Computed values

RuPdNi2Ge4 (space group Pm) was studied in DFT (PBEsol), where its formation energy per atom equals -0.38 eV atom⁻¹.

La$_2$SSe$_2$ (space group P$\bar{6}$m2, No. 187) (-1.5% (10$\bar{1}$0) biaxial strain) was studied in DFT (PBE), where its cell volume per atom equals 34.6 Å^3/atom.

Within revPBE, FeLa$_2$O$_6$Ti (space group P4/mmm, No. 123) is found to have a density of states within about 0.2 eV of the Fermi energy of 0.380 states/eV per atom, a spin polarization ratio near the Fermi energy of -59.13 % and a maximum spin magnetic moment on a single atom of 1.771 μB.

Hf$_3$O$_8$Ti (space group I$\bar{4}$2m, No. 121) was studied in DFT (PBE), where its direction-averaged hole mass m$_h$ (harmonic mean) equals 1.651 m_e.

Within DFT (LDA), Hf$_2$O$_8$TiZr (space group P$\bar{4}$m2, No. 115) (+0.8% (001) biaxial strain) (remark: doubtful) is found to have a longest Zr–neighbour distance in the first coordination sphere of 2.145 Å.

Fe3Co3Si2 (space group R3m) (-0.5% biaxial strain in the (0001) plane) was studied in BLYP, where its density of states within about 0.2 eV of the Fermi energy equals 0.515 states/eV per atom, its spin polarization ratio near the Fermi energy equals -18.21 % and its maximum spin magnetic moment on a single atom equals 2.708 μB.

CaO$_5$Ti$_2$ (space group Cmcm, No. 63) was studied in DFT (r2SCAN), where its a-axis lattice constant equals 3.772 Å, its unit-cell edge length b equals 11.06 Å, its c-axis lattice parameter equals 11.44 Å, its theoretical density equals 3.003 g/cm3 and its mean nearest-neighbour (NN) spacing equals 1.865 Å.

CsSrBr$_3$ (cesium strontium bromide) (space group P1, No. 1) (at 1 gigapascals) was studied in PBE+D3(BJ), where its computed band gap equals 4.29 eV.